Calculated properties

| crystal | symmetry | theory | result |
|---|---|---|---|
| Hf₂NiSb (hafnium nickel antimonide) | P2₁/m | r²SCAN | states at the Fermi level per eV per atom of its element (Hf 5d) 0.88; states at the Fermi level per eV per atom of its element (Ni 3d) 0.64; states at the Fermi level per eV per atom of its element (Sb 5s) 0.009; states at the Fermi level per eV per atom of its element (Sb 5p) 0.10 |
| Ca3Ni4Ga4 | I-43m | r²SCAN | states at the Fermi level per eV per atom of its element (Ca 3d) 0.25; states at the Fermi level per eV per atom of its element (Ni 3d) 0.37; states at the Fermi level per eV per atom of its element (Ga 4s) 0.051; states at the Fermi level per eV per atom of its element (Ga 4p) 0.37 |
| Gd4Co3Ga16 | P4/mmm | r²SCAN | states at the Fermi level per eV per atom of its element (Gd 5d) 0.18; states at the Fermi level per eV per atom of its element (Gd 4f) 0.027; states at the Fermi level per eV per atom of its element (Co 3d) 0.34; states at the Fermi level per eV per atom of its element (Ga 4s) 0.020; states at the Fermi level per eV per atom of its element (Ga 4p) 0.11 |
| Pd5PtSe12 | C2/m | r2SCAN+rVV10 | states at the Fermi level per eV per atom of its element (Pd 4d) 0.26; states at the Fermi level per eV per atom of its element (Pt 5d) 0.13; states at the Fermi level per eV per atom of its element (Se 4p) 0.29 |
| Ca₂Cu₄AgGa₃ intermetallic | P4̄m2 | r²SCAN | states at the Fermi level per eV per atom of its element (Ca 3d) 0.42; states at the Fermi level per eV per atom of its element (Cu 3d) 0.12; states at the Fermi level per eV per atom of its element (Ag 4d) 0.058; states at the Fermi level per eV per atom of its element (Ga 4s) 0.061; states at the Fermi level per eV per atom of its element (Ga 4p) 0.71 |
| Y₄ZrAl₅ intermetallic | P4/mmm | r²SCAN | states at the Fermi level per eV per atom of its element (Y 4d) 0.37; states at the Fermi level per eV per atom of its element (Zr 4d) 1.04; states at the Fermi level per eV per atom of its element (Al 3p) 0.14 |
| MnNi₃Cu₄ intermetallic | C2/m | r²SCAN | states at the Fermi level per eV per atom of its element (Mn 3d) 0.31; states at the Fermi level per eV per atom of its element (Ni 3d) 0.80; states at the Fermi level per eV per atom of its element (Cu 3d) 0.14 |
| MgPd₃Al₃ intermetallic | R3̄m | r²SCAN | states at the Fermi level per eV per atom of its element (Pd 4d) 0.23; states at the Fermi level per eV per atom of its element (Al 3p) 0.50 |
| Mg₃Ag intermetallic | P6₃cm | r²SCAN | states at the Fermi level per eV per atom of its element (Ag 4d) 0.019 |
| Y₁₂Pd₆In intermetallic | Im3̄ | r²SCAN | states at the Fermi level per eV per atom of its element (Y 4d) 0.99; states at the Fermi level per eV per atom of its element (Pd 4d) 0.069; states at the Fermi level per eV per atom of its element (In 5s) 0.003; states at the Fermi level per eV per atom of its element (In 5p) 0.22 |
| C₅OSc₁₂ | C2/m | r²SCAN | states at the Fermi level per eV per atom of its element (Sc 3d) 0.60; states at the Fermi level per eV per atom of its element (C 2p) 0.045; states at the Fermi level per eV per atom of its element (O 2p) 0.022 |
| Sc₃Hf₂TaN₆ (scandium hafnium tantalum nitride) | C2/m | r²SCAN | states at the Fermi level per eV per atom of its element (Sc 3d) 0.28; states at the Fermi level per eV per atom of its element (Hf 5d) 0.33; states at the Fermi level per eV per atom of its element (Ta 5d) 1.04; states at the Fermi level per eV per atom of its element (N 2p) 0.10 |
| MoRhPdPt intermetallic | P4mm | r²SCAN | states at the Fermi level per eV per atom of its element (Mo 4d) 0.84; states at the Fermi level per eV per atom of its element (Rh 4d) 0.77; states at the Fermi level per eV per atom of its element (Pd 4d) 0.59; states at the Fermi level per eV per atom of its element (Pt 5d) 0.48 |
| Y2RuPd3Si4 | P-4m2 | r²SCAN | states at the Fermi level per eV per atom of its element (Y 4d) 0.52; states at the Fermi level per eV per atom of its element (Ru 4d) 0.54; states at the Fermi level per eV per atom of its element (Pd 4d) 0.26; states at the Fermi level per eV per atom of its element (Si 3p) 0.24 |
| O₈P₂YbZn₂ | P1̄ | r²SCAN | states at the Fermi level per eV per atom of its element (Yb 5d) 0.015; states at the Fermi level per eV per atom of its element (Yb 4f) 3.71; states at the Fermi level per eV per atom of its element (Zn 3d) 0.00; states at the Fermi level per eV per atom of its element (P 3p) 0.003; states at the Fermi level per eV per atom of its element (O 2p) 0.006 |
| ordered BaSn₀.₅Ge₀.₅ | P2₁/m | r²SCAN | states at the Fermi level per eV per atom of its element (Ba 5d) 0.29; states at the Fermi level per eV per atom of its element (Sn 5s) 0.021; states at the Fermi level per eV per atom of its element (Sn 5p) 0.12; states at the Fermi level per eV per atom of its element (Ge 4s) 0.024; states at the Fermi level per eV per atom of its element (Ge 4p) 0.13 |
| BaPt2GeSi | P4/nmm | r²SCAN | states at the Fermi level per eV per atom of its element (Ba 5d) 0.47; states at the Fermi level per eV per atom of its element (Pt 5d) 0.30; states at the Fermi level per eV per atom of its element (Ge 4s) 0.048; states at the Fermi level per eV per atom of its element (Ge 4p) 0.46; states at the Fermi level per eV per atom of its element (Si 3p) 0.54 |
| Y₃Au₂Si₃ (yttrium gold silicide) | Cmcm | r²SCAN | states at the Fermi level per eV per atom of its element (Y 4d) 0.62; states at the Fermi level per eV per atom of its element (Au 5d) 0.083; states at the Fermi level per eV per atom of its element (Si 3p) 0.21 |
| La2Zn5Si3 | P4mm | r²SCAN | states at the Fermi level per eV per atom of its element (La 5d) 0.39; states at the Fermi level per eV per atom of its element (La 4f) 0.091; states at the Fermi level per eV per atom of its element (Zn 3d) 0.006; states at the Fermi level per eV per atom of its element (Si 3p) 0.092 |
| LaMg2InGe | I4mm | r²SCAN | states at the Fermi level per eV per atom of its element (La 5d) 0.87; states at the Fermi level per eV per atom of its element (La 4f) 0.11; states at the Fermi level per eV per atom of its element (In 5s) 0.087; states at the Fermi level per eV per atom of its element (In 5p) 0.44; states at the Fermi level per eV per atom of its element (Ge 4s) 0.055; states at the Fermi level per eV per atom of its element (Ge 4p) 0.22 |
| Sc₂InS (scandium indium sulfide) | R3̄m | r²SCAN | states at the Fermi level per eV per atom of its element (Sc 3d) 0.76; states at the Fermi level per eV per atom of its element (In 5s) 0.020; states at the Fermi level per eV per atom of its element (In 5p) 0.27; states at the Fermi level per eV per atom of its element (S 3p) 0.032 |
| Y₂Pd₄Zn₃ intermetallic | Cmce | r²SCAN | states at the Fermi level per eV per atom of its element (Y 4d) 0.62; states at the Fermi level per eV per atom of its element (Pd 4d) 0.14; states at the Fermi level per eV per atom of its element (Zn 3d) 0.009 |
| Bi8Te3 | R-3m | r2SCAN+rVV10 | states at the Fermi level per eV per atom of its element (Bi 6s) 0.005; states at the Fermi level per eV per atom of its element (Bi 6p) 0.057; states at the Fermi level per eV per atom of its element (Te 5s) 0.011; states at the Fermi level per eV per atom of its element (Te 5p) 0.022 |
| ScFe₃B₂ (scandium iron boride) | P6/mmm | r²SCAN | states at the Fermi level per eV per atom of its element (Sc 3d) 0.18; states at the Fermi level per eV per atom of its element (Fe 3d) 0.62; states at the Fermi level per eV per atom of its element (B 2p) 0.13 |
| Ca₆Au₅Sn intermetallic | Immm | r²SCAN | states at the Fermi level per eV per atom of its element (Ca 3d) 0.45; states at the Fermi level per eV per atom of its element (Au 5d) 0.048; states at the Fermi level per eV per atom of its element (Sn 5s) 0.022; states at the Fermi level per eV per atom of its element (Sn 5p) 0.51 |
| LiGd₂RhO₆ (lithium gadolinium rhodium oxide) | P2₁/c | r²SCAN | states at the Fermi level per eV per atom of its element (Gd 5d) 0.038; states at the Fermi level per eV per atom of its element (Gd 4f) 0.010; states at the Fermi level per eV per atom of its element (Rh 4d) 0.92; states at the Fermi level per eV per atom of its element (O 2p) 0.14 |
| RuZn₂Si (ruthenium zinc silicide) | P6₃/mmc | r²SCAN | states at the Fermi level per eV per atom of its element (Ru 4d) 0.63; states at the Fermi level per eV per atom of its element (Zn 3d) 0.011; states at the Fermi level per eV per atom of its element (Si 3p) 0.37 |
| TiNiAg intermetallic | I4mm | r²SCAN | states at the Fermi level per eV per atom of its element (Ti 3d) 0.62; states at the Fermi level per eV per atom of its element (Ni 3d) 0.25; states at the Fermi level per eV per atom of its element (Ag 4d) 0.028 |
| Ca₂CoCuN (calcium cobalt copper nitride) | P4/mmm | r²SCAN | states at the Fermi level per eV per atom of its element (Ca 3d) 0.42; states at the Fermi level per eV per atom of its element (Co 3d) 0.52; states at the Fermi level per eV per atom of its element (Cu 3d) 0.041; states at the Fermi level per eV per atom of its element (N 2p) 0.097 |
| AA-stacked graphite (C) | - | r2SCAN+rVV10 | states at the Fermi level per eV per atom of its element (C 2p) 0.015 |
| YCuGa₄ intermetallic | Cmcm | r²SCAN | states at the Fermi level per eV per atom of its element (Y 4d) 0.47; states at the Fermi level per eV per atom of its element (Cu 3d) 0.096; states at the Fermi level per eV per atom of its element (Ga 4s) 0.085; states at the Fermi level per eV per atom of its element (Ga 4p) 0.21 |
| ScCo₂RhB (scandium cobalt rhodium boride) | P4/mmm | r²SCAN | states at the Fermi level per eV per atom of its element (Sc 3d) 0.066; states at the Fermi level per eV per atom of its element (Co 3d) 0.51; states at the Fermi level per eV per atom of its element (Rh 4d) 0.29; states at the Fermi level per eV per atom of its element (B 2p) 0.053 |